With GGA-PBEsol, we obtain for N_O (next to 1 Mg and 3 Sn) in orthorhombic MgSnO2 (space group Ama2, orthorhombic) (1 in 16) a theoretical maximum gap around the Fermi energy of 1.513 eV and a theoretical E_LUMO − E_HOMO of 0.000 eV. With MACE-MPA-0 (machine-learned potential), we obtain for Ge substituting for In in Ti2Pd2InSb (space group Fdd2) (1 in 4) a ΔE_sub of -0.51 eV. Calculations on K2In2AsP (space group P-1) with BEEF-vdW yield a harmonic average of the effective mass of holes over crystal directions of 0.859 m_e. With GAM, we obtain for Se_As in SC16 gallium arsenide (1 in 16) (remark: doubtful: it includes the strain energy of another functional's geometry) a ΔE_sub of -0.10 eV. With PET-OMat-S (machine-learned potential), we obtain for Ba substituting for Ca in CaIrFeGe2 (space group I-4m2) (1 in 5) a ΔE_sub of 0.91 eV. Calculations on Cu_Cd in orthorhombic Ag2CdSiS4 (space group Pmn21, orthorhombic) (1 in 4) with r2SCAN+rVV10 yield a ΔE_sub of 1.44 eV. Calculations on a 2D form of CdPSe2S with r²SCAN yield a unit-cell parameter a of 6.397 angstrom, a b-axis length of 11.30 angstrom and an out-of-plane distance between the outermost atoms of 3.580 angstrom. Calculations on a neutral F vacancy in MnS2O6F2 (space group P-3) (33-atom cell) with r2SCAN+rVV10 yield a theoretical maximum gap around the Fermi energy of 2.869 eV and a theoretical E_LUMO − E_HOMO of 1.030 eV. Calculations on trigonal PbMn2Cl6 (space group P-31m, trigonal) with GGA-PBEsol yield a stiffness matrix element C44 of 17.99 GPa, a maximum local spin moment of 4.423 μB, a ν (Hill average) of 0.343, a speed of sound (longitudinal, polycrystalline) of 3.816 km/s, a polycrystalline transverse sound velocity of 1.863 km/s and an elastic Debye temperature θ_D of 213.9 K. With HSEsol, we obtain for a (100)-oriented surface of tetragonal silver zinc phosphate (AgZnPO4) (space group I-4, tetragonal) (12.8 Å film) a theoretical VBM–CBM gap of 3.71 eV. With HSE, we obtain for Pd_Ag (next to 10 Ag and 2 As) in tetragonal Ag8As (space group I4/mmm, tetragonal) (1 in 24) a density of states within about 0.4 eV of the Fermi energy of 0.260 states/eV per atom. Calculations on a (010)-oriented surface of rhombohedral Pb5S3Te2 (space group R-3m, rhombohedral) (8.7 Å film) with HISS (remark: doubtful: it includes the strain energy of another functional's geometry) yield a surface energy γ of 0.21 J/m². Calculations on Ni2Cu3Al4In (space group Cm) with r²SCAN yield an enthalpy of formation of -0.28 eV/atom. With rVV10, we obtain for Se_Te in rhombohedral palladium monotelluride (PdTe) (space group R-3m, rhombohedral) (1 in 14) a ΔE_sub of 0.14 eV. Calculations on Br_Se in orthorhombic Cs2Pt3Se4 (space group Fmmm, orthorhombic) (1 in 16) with r2SCAN+D3(BJ) yield a net μ_spin per cell of 1 μB and a maximum local spin moment of 0.199 μB. Calculations on a slab model of the (0001) surface of MnIr2Al4 (about 13 Å thick (on the ordered crystal's own axes), with In for the outermost Al) with HSE03 yield a density of states within about 0.2 eV of the Fermi energy of 0.340 states/eV per atom, a spin polarization near E_F of -43.98 % and a maximum local spin moment of 3.932 μB. With GGA-PBEsol, we obtain for monoclinic Pb2RuBiO6 (space group P21/c, monoclinic) (remark: not the ground state) a density of states within about 0.4 eV of the Fermi energy of 0.325 states/eV per atom, a spin polarization near E_F of 2.47 %, a G_VRH of 36.53 GPa, a VRH Young's modulus of 99.08 GPa, a maximum local spin moment of 1.413 μB and a ν (Hill average) of 0.356. Calculations on a (100)-oriented surface of tetragonal ScHfCu (space group P4/nmm, tetragonal) (4.7 Å film) with WC yield a density of states within about 0.2 eV of the Fermi energy of 1.506 states/eV per atom. Calculations on the (001) surface of Ir2NiO6 (space group P42/mnm) (13.9 Å film) with HISS (remark: doubtful) yield an electron affinity χ of 5.22 eV. With r²SCAN, we obtain for Sn_Nb in orthorhombic potassium niobate (KNbO3) (space group Amm2, orthorhombic) (1 in 8) (remark: doubtful: the moment doesn't fit the electron count, so bands are partly filled on this k-mesh) a net μ_spin per cell of 0.555 μB and a maximum local spin moment of 0.043 μB. Calculations on neutral V_Cl in rhombohedral Fr2HCl (space group R-3m, rhombohedral) (28-atom cell, from the pure elements) with r2SCAN+D3(BJ)-ATM (remark: doubtful: it includes the strain energy of another functional's geometry) yield a defect formation energy of 4.69 eV. With HSE12s, we obtain for Ni_Co (6-fold site) in hexagonal LaCo4B (space group P6/mmm, hexagonal) (4.17% Ni) (remark: doubtful: the cells may be in different spin or electronic states, so their differences needn't come from the stated change) a net μ_spin per cell of 39.13 μB and a maximum local spin moment of 2.507 μB. With r2SCAN+D3(BJ), we obtain for As_Se (site 3 of 3) in a sheet of In4Se3S (1 in 12) a ΔE_sub of 1.96 eV. Calculations on tetragonal Ba2Au4GaGe3 (space group P-4m2, tetragonal) with SG4 yield a density of states within about 0.4 eV of the Fermi energy of 0.481 states/eV per atom.